DFT results

Task: estimate the DFT-r2SCAN result for tetragonal ScMg2Au3 [P4/mmm, tetragonal].
Answer: mean Bader charge on scandium atoms 1.66 e, mean Bader charge on magnesium atoms 1.61 e and mean Bader charge on gold atoms -1.63 e

Task: estimate the DFT-r2SCAN result for monoclinic Dy2CoGe2 [C2/m, monoclinic].
Answer: mean Bader charge on dysprosium atoms 1.46 e, mean Bader charge on cobalt atoms -0.50 e and mean Bader charge on germanium atoms -1.21 e

Q: What does DFT-r2SCAN give for orthorhombic Sr3BCNCl2 [Pnma, orthorhombic]?
A: The mean Bader charge on strontium atoms is 1.53 e, the mean Bader charge on boron atoms is 1.81 e, the mean Bader charge on carbon atoms is -2.51 e, the mean Bader charge on nitrogen atoms is -2.19 e and the mean Bader charge on chlorine atoms is -0.85 e.

Task: estimate the DFT-r2SCAN result for Ba2GaSi [P21/m].
Answer: mean Bader charge on barium atoms 1.13 e, mean Bader charge on gallium atoms -0.87 e and mean Bader charge on silicon atoms -1.39 e

Task: estimate the DFT-r2SCAN result for tetragonal TbRh2Ge2 [I4/mmm, tetragonal].
Answer: mean Bader charge on terbium atoms 1.66 e, mean Bader charge on rhodium atoms -0.68 e and mean Bader charge on germanium atoms -0.16 e

Task: estimate the DFT-r2SCAN result for rhombohedral Sr3InRhO6 [R-3c, rhombohedral].
Answer: mean Bader charge on strontium atoms 1.59 e, mean Bader charge on indium atoms 1.79 e, mean Bader charge on rhodium atoms 1.21 e and mean Bader charge on oxygen atoms -1.30 e

Task: estimate the DFT-r2SCAN result for tetragonal TaV2Sb [P42/mmc, tetragonal].
Answer: mean Bader charge on tantalum atoms 0.29 e, mean Bader charge on vanadium atoms 0.48 e and mean Bader charge on antimony atoms -1.24 e

Q: What does DFT-r2SCAN give for orthorhombic MgHfPt [Pnma, orthorhombic]?
A: The mean Bader charge on magnesium atoms is 1.53 e, the mean Bader charge on hafnium atoms is 1.54 e and the mean Bader charge on platinum atoms is -3.07 e.